Calculated properties

r2SCAN with HSE06's shift gives amorphous Te-Ge-Se (39 at.% Ge and 21 at.% Se, balance Te) (remark: a learned potential made the glass; this method failed a lab check: Tauc gap, between like materials) a calculated Tauc gap of 0.482 eV.
r2SCAN+rVV10 predicts that amorphous Ge14Se69Te11S6 (remark: a learned potential made the glass) has a density of 4.296 g/cm³, a Young's modulus of 13.8 GPa, a mean coordination of 2.30, a mean bond length of 2.400 Å and a formation energy of -0.0351 eV/atom.
r2SCAN+rVV10 predicts that amorphous 85.1SiO2–9.8Y2O3–5.2Al2O3 (mol%) (remark: a learned potential made the glass) has a density of 2.852 g/cm³, a Young's modulus of 79.7 GPa, a mean coordination of the cations of 4.38, a mean bond length of 1.806 Å and a formation energy of -3.12 eV/atom.
r2SCAN+rVV10 predicts that amorphous Si70B24Ti6 oxide (remark: a learned potential made the glass) has a density of 2.178 g/cm³, a Young's modulus of 51.7 GPa, a mean coordination of the cations of 3.80, a mean bond length of 1.587 Å and a formation energy of -2.87 eV/atom.
r2SCAN with HSE06's shift predicts that amorphous Si-Y-O (cation ratio Si:Y = 77:23) (remark: a learned potential made the glass) has a calculated Tauc gap of 6.65 eV and a refractive index at 633 nm of 1.594.
r2SCAN+rVV10 gives amorphous Si78Al22 oxynitride with 55% N (remark: a learned potential made the glass) a density of 2.879 g/cm³, a Young's modulus of 178 GPa, a mean coordination of the cations of 4.05, a mean bond length of 1.736 Å and a formation energy of -1.88 eV/atom.
r2SCAN with HSE06's shift gives amorphous AlSrON (30.3 at.% Al, 16.3 at.% Sr, 36.9 at.% O and 16.6 at.% N) (remark: a learned potential made the glass) a calculated Tauc gap of 3.82 eV and a refractive index at 633 nm of 1.848.
r2SCAN+rVV10 gives amorphous 69.7GeO2–27.7SiO2–2.6La2O3 (mol%) (remark: a learned potential made the glass) a density of 3.438 g/cm³, a Young's modulus of 49.2 GPa, a mean coordination of the cations of 4.15, a mean bond length of 1.776 Å and a formation energy of -2.14 eV/atom.